Calculated properties

G0W0@r2SCAN, with spin-orbit coupling where it matters, averaged at 300 K, over all directions predicts that SiC in Pnnm, #58 (start: r²SCAN, carriers: holes) has a mean hole mass by G0W0 of 1.16 mₑ. Measurements on SiC (6H, P63mc) find a hole mass of 1 m_e (single overall value).